DFT results

Within PET-MAD-S 1.6 (machine-learned potential), NbVRh₂In [I4mm] is found to have an enthalpy of mixing ΔH_mix from the I4/mmm end members V₂Rh₂In and Nb₂Rh₂In of 20.60 meV atom⁻¹.